1. Hf<sub>3</sub>Ni<sub>6</sub>Zn<sub>2</sub>Ga intermetallic in Immm: HSE atomic volume 13.8 Å^3/atom
2. AlBGaInP<sub>4</sub> in Pm: r²SCAN atomic volume 19.3 Å^3/atom